We ran DFT (PBEsol) on ordered Cs₀.₅Rb₀.₅InI₂ in C2 (remark: doubtful) and found that its conduction-band effective mass is 0.42 m0.

When Be2Zn2SeS3 in C2 is calculated with HSE06 hybrid DFT, the conduction-band effective mass is 0.37 m0.

We ran DFT (PBEsol) on Cs₃RbTeHI in I4mm and found that its conduction-band effective mass is 0.35 m0.

We ran DFT (PBEsol) on InScGe₂O₇ in C2 and found that its conduction-band effective mass is 0.37 m0.

We ran OFR2 on Sc2Te3 in R-3c and found that its conduction-band effective mass is 0.68 m0.

We ran DFT (PBEsol) on Na₂CdSnO₄ in I4̄ and found that its conduction-band effective mass is 0.32 m0.

We ran SCAN+rVV10 on CsAlH₄ (cesium alanate) in F4̄3m and found that its conduction-band effective mass is 0.86 m0.

We ran r2SCAN meta-GGA on BGa₃Al₄N₈ in P3m1 and found that its conduction-band effective mass is 0.28 m0.

We ran mBEEF on K5RbAu4BrCl in Imm2 and found that its conduction-band effective mass is 0.39 m0.

We ran DFT-LDA on AlPS₂Te₂ in P1 and found that its conduction-band effective mass is 0.78 m0.

When Al2SeS in Pmn21 is calculated with DFT (PBEsol), the conduction-band effective mass is 1.02 m0.

We ran optB88-vdW on Li₂PbSSe₂ in Cmc2₁ and found that its conduction-band effective mass is 0.67 m0.

When CdSnGeZnO4 in Pm is calculated with DFT-LDA (remark: doubtful), the conduction-band effective mass is 0.18 m0.

When Cs₂TeCl₄I₂ in I4/m is calculated with HSE06 hybrid DFT, the conduction-band effective mass is 0.41 m0.

When CsPdCl3 in C2/m is calculated with DFT (PBEsol) (remark: doubtful), the conduction-band effective mass is 3.51 m0.

When RbICl₂ (rubidium dichloroiodide) in R3̄m is calculated with DFT-LDA, the conduction-band effective mass is 0.75 m0.